PBEsol on HSE06 geometries gives a Si dangling bond (backed by three Si) (charge 0; spin moment 1 μB; 0.5 Å into the Si from the Si/SiO2 interface at the channel's upper face; nearest its centre are Si at 0.0 Å, Si at 2.4 Å and Si at 2.4 Å) in a stack of Al2O3/SiO2/Si(001) (remark: atoms' shifts narrowly missed their lab check; one small model of the interface) a defect-induced initial-state O 1s CLS of a single atom at 4.2 Å from the centre of the defect of -0.01 eV.

PBEsol on HSE06 geometries gives an O vacancy (charge -2; 0.4 Å into the orthorhombic Hf0.5Zr0.5O2 from the interface; nearest its centre are Si at 1.0 Å, Zr at 2.1 Å and Hf at 2.2 Å) in a stack of (100)-oriented orthorhombic Hf0.5Zr0.5O2 on amorphous SiO2 (remark: atoms' shifts narrowly missed their lab check; one small model of the interface; the alloy is an ordered stand-in) a defect-induced O 1s BE shift without final-state effects (one atom 2.5 Å from the defect center, higher signed value of the 2 site types there) of -0.42 eV, a defect-induced initial-state O 1s CLS of a single atom at 2.8 Å from the centre of the defect of -2.00 eV, a defect-induced O 1s core-level binding energy shift (initial-state approximation, single atom at 3.1 Å from the defect centre, lower-valued of 2 groups there) of -0.55 eV, a defect-induced O 1s BE shift without final-state effects (one atom 3.1 Å from the defect center, higher signed value of the 2 site types there) of -0.43 eV, an initial-state contribution to the defect-induced O 1s binding-energy shift ΔEB, averaged over 2 atoms at a distance of 3.3 Å from the defect center of -0.55 eV and a defect-induced initial-state O 1s CLS of a single atom at 3.4 Å from the centre of the defect of -0.50 eV.

PBEsol on HSE06 geometries gives N on O's site with added H (charge +6; 0.2 Å into the amorphous InGaZnO4 from the interface; nearest its centre are O at 1.4 Å, O at 1.9 Å and N at 1.9 Å) in a stack of amorphous SiO2 on amorphous InGaZnO4 (model 2) (remark: atoms' shifts narrowly missed their lab check; one small model of the interface; includes a wider rearrangement of the stack; an unsure alignment) a defect-induced initial-state O 1s CLS of a single atom at 1.4 Å from the centre of the defect of 3.48 eV, a defect-induced initial-state O 1s CLS of a single atom at 1.9 Å from the centre of the defect of 2.33 eV, a defect-induced initial-state Si 2p CLS of a single atom at 2.2 Å from the centre of the defect of 1.42 eV, a defect-induced O 1s core-level binding energy shift (initial-state approximation, single atom at 2.4 Å from the defect centre, lower-valued of 2 groups there) of 1.23 eV, a defect-induced O 1s BE shift without final-state effects (one atom 2.4 Å from the defect center, higher signed value of the 2 site types there) of 1.43 eV and a defect-induced initial-state Zn 2p CLS of a single atom at 2.5 Å from the centre of the defect of 1.42 eV.

PBEsol on r2SCAN geometries predicts that a Ti vacancy (in the electrode's outer plane; nearest its centre are C at 2.1 Å, Al at 2.4 Å and Al at 2.6 Å) in a stack of monoclinic HfO2(001) slab confined between the (001) faces of two Ti3AlC electrodes (remark: atoms' shifts narrowly missed their lab check; one small model of the interface; atoms move off their sites; the stack's own moments are left out) has a defect-induced initial-state O 1s CLS of a single atom at 3.9 Å from the centre of the defect of 0.20 eV, a defect-induced initial-state Ti 2p CLS of a single atom at 4.0 Å from the centre of the defect of -0.08 eV and a defect-induced initial-state Hf 4f CLS of a single atom at 4.1 Å from the centre of the defect of -0.24 eV.

PBEsol on HSE06 geometries gives an O vacancy (charge +2; 3.1 Å into the amorphous HfO2 from the interface; nearest its centre are O at 1.4 Å, Hf at 1.9 Å and O at 2.2 Å) in a stack of amorphous InGaZn4O7 capped with amorphous HfO2 (remark: atoms' shifts narrowly missed their lab check; one small model of the interface; includes a wider rearrangement of the stack) a defect-induced O 1s core-level binding energy shift (initial-state approximation, single atom at 3.4 Å from the defect centre, lower-valued of 2 groups there) of 0.16 eV, a defect-induced O 1s BE shift without final-state effects (one atom 3.4 Å from the defect center, higher signed value of the 2 site types there) of 0.24 eV, a defect-induced initial-state Zn 2p CLS of a single atom at 3.6 Å from the centre of the defect of 0.17 eV and a defect-induced initial-state Hf 4f CLS of a single atom at 3.7 Å from the centre of the defect of 0.91 eV.

PBEsol on HSE06 geometries gives an O vacancy (charge 0; 3.1 Å into the amorphous SiO2 from the interface; nearest its centre are Si at 1.1 Å, Si at 1.5 Å and O at 1.8 Å) in a stack of SiO2 on (11-20) 4H-SiC (remark: atoms' shifts narrowly missed their lab check; one small model of the interface) a defect-induced initial-state O 1s CLS of a single atom at 2.7 Å from the centre of the defect of -0.07 eV, a defect-induced initial-state Si 2p CLS of a single atom at 3.2 Å from the centre of the defect of 0.04 eV, a defect-induced initial-state O 1s CLS of a single atom at 3.3 Å from the centre of the defect of -0.08 eV, a defect-induced initial-state Si 2p CLS of a single atom at 3.6 Å from the centre of the defect of 0.07 eV, a defect-induced initial-state O 1s CLS of a single atom at 3.6 Å from the centre of the defect of -0.03 eV and a defect-induced initial-state C 1s CLS of a single atom at 3.8 Å from the centre of the defect of 0.10 eV.

PBEsol on HSE06 geometries predicts that an O vacancy (charge +2; 0.1 Å into the amorphous HfO2 from the SiO2/HfO2 interface nearest the channel's upper face; nearest its centre are O at 0.7 Å, Hf at 2.2 Å and Hf at 2.3 Å) in a stack of HfO2/SiO2/Si(001) (remark: atoms' shifts narrowly missed their lab check; one small model of the interface; includes a wider rearrangement of the stack; atoms move off their sites) has a defect-induced initial-state O 1s CLS of a single atom at 0.7 Å from the centre of the defect of 0.18 eV, a defect-induced initial-state Hf 4f CLS of a single atom at 2.2 Å from the centre of the defect of 0.29 eV, a defect-induced initial-state Hf 4f CLS of a single atom at 2.3 Å from the centre of the defect of 0.21 eV, a defect-induced initial-state O 1s CLS of a single atom at 2.3 Å from the centre of the defect of 0.67 eV, a defect-induced initial-state Hf 4f CLS of a single atom at 2.6 Å from the centre of the defect of 0.14 eV and a defect-induced initial-state Si 2p CLS of a single atom at 2.7 Å from the centre of the defect of 1.05 eV.

PBEsol on HSE06+D3(BJ) geometries predicts that interstitial H (charge +1; 5.4 Å into the amorphous HfO2 from the interface; nearest its centre are H at 0.0 Å, O at 1.0 Å and O at 1.7 Å) in a stack of amorphous HfO2 on monolayer MoS2 (remark: atoms' shifts narrowly missed their lab check; one small model of the interface) has a defect-induced initial-state O 1s CLS of a single atom at 3.3 Å from the centre of the defect of 0.18 eV, a defect-induced O 1s core-level binding energy shift (initial-state approximation, single atom at 3.4 Å from the defect centre, lower-valued of 2 groups there) of 0.16 eV and a defect-induced O 1s BE shift without final-state effects (one atom 3.4 Å from the defect center, higher signed value of the 2 site types there) of 0.40 eV.

PBEsol on HSE06 geometries gives an O vacancy (charge +2; 3.7 Å into the amorphous HfO2 from the interface; nearest its centre are O at 1.3 Å, Hf at 2.0 Å and O at 2.1 Å) in a stack of amorphous InGaZnO4 capped with amorphous HfO2 (remark: atoms' shifts narrowly missed their lab check; one small model of the interface; includes a wider rearrangement of the stack) a defect-induced initial-state O 1s CLS of a single atom at 1.3 Å from the centre of the defect of 0.60 eV, a defect-induced initial-state Hf 4f CLS of a single atom at 2.0 Å from the centre of the defect of 0.66 eV, a defect-induced initial-state O 1s CLS of a single atom at 2.1 Å from the centre of the defect of 0.34 eV, a defect-induced initial-state Hf 4f CLS of a single atom at 2.3 Å from the centre of the defect of 0.16 eV, a defect-induced initial-state O 1s CLS of a single atom at 2.3 Å from the centre of the defect of 0.25 eV and a defect-induced O 1s core-level binding energy shift (initial-state approximation, single atom at 2.4 Å from the defect centre, lower-valued of 2 groups there) of 0.13 eV.

PBEsol on HSE06 geometries gives an O vacancy (charge +2; 2.3 Å into the amorphous SiO2 from the SiO2/Hf0.5Zr0.5O2 interface nearest the channel's lower face; nearest its centre are O at 2.6 Å, Si at 2.9 Å and O at 3.0 Å) in a stack of Hf0.5Zr0.5O2/SiO2/Si(001) (remark: atoms' shifts narrowly missed their lab check; one small model of the interface; includes a wider rearrangement of the stack; atoms move off their sites) a defect-induced initial-state O 1s CLS of a single atom at 3.4 Å from the centre of the defect of -0.01 eV, a defect-induced O 1s core-level binding energy shift (initial-state approximation, single atom at 3.5 Å from the defect centre, lower-valued of 2 groups there) of -0.79 eV, a defect-induced O 1s BE shift without final-state effects (one atom 3.5 Å from the defect center, higher signed value of the 2 site types there) of 0.51 eV, a defect-induced initial-state Si 2p CLS of a single atom at 3.5 Å from the centre of the defect of -0.20 eV, a defect-induced initial-state Si 2p CLS of a single atom at 3.7 Å from the centre of the defect of -0.12 eV and a defect-induced O 1s core-level binding energy shift (initial-state approximation, single atom at 3.7 Å from the defect centre, lower-valued of 2 groups there) of -0.05 eV.

PBEsol on HSE06 geometries predicts that interstitial O (charge -2; 0.8 Å into the amorphous In3GaZn2O8 from the interface; nearest its centre are O at 0.0 Å, Zn at 2.0 Å and Zn at 2.0 Å) in a stack of amorphous HfO2 on amorphous In3GaZn2O8 (remark: atoms' shifts narrowly missed their lab check; one small model of the interface; includes a wider rearrangement of the stack) has a defect-induced initial-state O 1s CLS of a single atom at 2.8 Å from the centre of the defect of -0.40 eV, a defect-induced initial-state Zn 2p CLS of a single atom at 3.0 Å from the centre of the defect of -0.25 eV, a defect-induced initial-state O 1s CLS of a single atom at 3.0 Å from the centre of the defect of -0.18 eV, a defect-induced O 1s core-level binding energy shift (initial-state approximation, single atom at 3.1 Å from the defect centre, lower-valued of 2 groups there) of -0.24 eV, a defect-induced O 1s BE shift without final-state effects (one atom 3.1 Å from the defect center, higher signed value of the 2 site types there) of -0.17 eV and an initial-state contribution to the defect-induced O 1s binding-energy shift ΔEB, averaged over 2 atoms at a distance of 3.2 Å from the defect center of -0.24 eV.

PBEsol on HSE06 geometries gives an O vacancy (charge +2; at the interface; nearest its centre are O at 1.5 Å, Ga at 1.9 Å and Al at 1.9 Å) in a stack of Al2O3 on cation-terminated In0.5Ga0.5As(001) (remark: atoms' shifts narrowly missed their lab check; one small model of the interface; the alloy is an ordered stand-in) a defect-induced initial-state O 1s CLS of a single atom at 3.2 Å from the centre of the defect of 0.82 eV, a defect-induced initial-state As 3d CLS of a single atom at 3.3 Å from the centre of the defect of 0.36 eV, a defect-induced initial-state O 1s CLS of a single atom at 3.3 Å from the centre of the defect of 1.55 eV, a defect-induced initial-state O 1s CLS of a single atom at 3.4 Å from the centre of the defect of 0.18 eV, a defect-induced Al 2p core-level binding energy shift (initial-state approximation, single atom at 3.6 Å from the defect centre, lower-valued of 2 groups there) of 0.53 eV and a defect-induced Al 2p BE shift without final-state effects (one atom 3.6 Å from the defect center, higher signed value of the 2 site types there) of 1.20 eV.